* Hg₇BeSe₈ in F4̄3m, No. 216: r2SCAN+rVV10 volume 27.2 Å³ per atom
* MgMn₃Ni₃Rh in R3̄m, No. 166: r2SCAN meta-GGA volume 13.0 Å³ per atom
* Co6C9H14Se6 in Cm: r2SCAN meta-GGA volume 13.2 Å³ per atom
* B4 magnesium selenide, spin polarization neglected: r2SCAN+rVV10 volume 26.1 Å³ per atom